{"compound": "Hf3Nb2B6", "space_group": "Cmmm", "system": "(010) surface", "method": "r²SCAN", "surface energy [J/m²]": 2.74}
{"compound": "perovskite GaLuO₃", "system": "(121) surface plane", "method": "r²SCAN", "surface energy [J/m²]": 1.49}
{"compound": "Cu2BeGeTe4", "space_group": "I-4", "system": "(110) surface", "method": "r²SCAN+rVV10", "surface energy [J/m²]": 0.59}
{"compound": "AlY₃Se₆", "space_group": "Cmc2₁, no. 36", "system": "(110) surface plane", "method": "r²SCAN+rVV10", "surface energy [J/m²]": 0.66}
{"compound": "Zn4B6O13", "space_group": "I-43m", "system": "(111) surface", "method": "r²SCAN+rVV10", "remark": "may be polar", "surface energy [J/m²]": 1.53}
{"compound": "Zn₄NaAs₃", "space_group": "R3̄m, no. 166", "system": "(101̄1) surface plane", "method": "r²SCAN+rVV10", "surface energy [J/m²]": 0.62}
{"compound": "Co₃BiLi₂O₈", "space_group": "R3̄m, no. 166", "system": "(112̄3) surface plane, no spin", "method": "r²SCAN+U", "remark": "may be polar", "surface energy [J/m²]": 1.65}
{"compound": "Al₂Ti₅CN₂", "space_group": "R3m, no. 160", "system": "(0001) surface plane", "method": "r²SCAN", "surface energy [J/m²]": 2.26}
{"compound": "Pd₅Ge", "space_group": "C2/m, no. 12", "system": "(110) surface plane", "method": "r²SCAN", "surface energy [J/m²]": 1.42}
{"compound": "Sn₄In₃Pd", "space_group": "I4/mmm, no. 139", "system": "(101) surface plane", "method": "r²SCAN+rVV10", "remark": "perhaps lowered by a distortion", "surface energy [J/m²]": 0.31}
{"compound": "pyrochlore Ti₂Sm₂O₇", "system": "(111) surface plane", "method": "r²SCAN", "remark": "may be polar", "surface energy [J/m²]": 1.37}
{"compound": "Cu₂Sc", "space_group": "I4/mmm, no. 139", "system": "(103) surface plane", "method": "r²SCAN", "surface energy [J/m²]": 1.78}